{"formula": "a-InGaZnO4 at a low density of 5.53 g/cm³", "case": "Ga atom (neighbours O at 1.81, 1.82 and 1.85 Å; nearest metal Zn at 3.15 Å; 1.86 Å from the defect) with the most spin in its sphere at an O vacancy (charge +1; the missing O was bonded to 1 In, 1 Ga and 1 Zn; nearest metals Ga at 1.9 Å, In at 2.1 Å, Zn at 2.7 Å, Zn at 2.8 Å and Zn at 3.4 Å)", "xc": "LAK on r2SCAN geometries", "remark": "a learned potential made the glass; it may ionize in a larger cell; this form is never the stable one in HSE06", "s contribution to the local spin moment in the PAW sphere [electrons]": 0.053, "α minus β p-electron population in the atom's PAW sphere [electrons]": 0.062, "net spin of d character in the atom's projector augmented-wave sphere [electrons]": 0.010}